| compound | case | method | remark | Arrhenius activation energy for product desorption into the gas phase at 250 °C [eV] | log10 k_des (k_des in s⁻¹) for the gaseous product at 250 °C |
|---|---|---|---|---|---|
| amorphous HfO2 with 6.7 OH per nm² | reaction [CH3S]* + HfCl4 → Cl* + [CH3S]HfCl3 at a full inhibitor layer of methanethiol (bound by MeSH + OH* → CH3S* + H2O; 3.3 per nm²), less one molecule per cell,, 1.19 nm² cell, gas at 10 Pa | transition-state theory on rev-vdW-DF2//r2SCAN+rVV10 | not checked against measurements; in the adsorbed product the ligand only bridges to the surface; one patch of a glass that a learned potential made; with estimated vibrations | 1.36 | 6.1 |